GaTe, isolated sheet by PET-OMat-S (machine-learned potential) -> in-plane ⟨Y_2D⟩ 50.82 N/m
BrHfN, isolated sheet by DFT-PBE -> in-plane ⟨Y_2D⟩ 133.2 N/m